Sb3Te2 (R-3m) was studied in r2SCAN, where its adsorption energy of H by r2SCAN equals -0.02 eV.
A neutral Te vacancy in Tl3GeTe3 (P-1) was studied in r²SCAN+rVV10, where its change of the net moment by a vacancy equals 0.00 μB.
Within r2SCAN, Ti3BiTe (P2_1/m) is found to have a volume of 21.7 Å³/atom.
Y4Zn3In (R-3m) was studied in r2SCAN, where its volume equals 23.7 Å³/atom.
The (110) surface of Sr2CaTi3O9 (P4/mmm) (atoms: as cut) was studied in r²SCAN+rVV10, where its semilocal ionisation energy equals 8.11 eV and its semilocal electron affinity equals 5.83 eV.
Sc3RhO6 (R-3) was studied in r²SCAN+rVV10, where its mean electron mass equals 3.24 m_e.
CrAsO4 (Pnma) was studied in r²SCAN+rVV10, where its bulk modulus equals 112 GPa.
the (100) Hf4ON surface (P2_1/c) was studied in RPBE, where its adsorption energy of H by RPBE equals -0.92 eV.